According to vdW-DF2, Bi at the In position (BiIn) in Ni3Sn-type Ti3In (1 in 6) has a density of states N(E) averaged over approximately EF ± 0.4 eV of 1.268 states/eV per atom.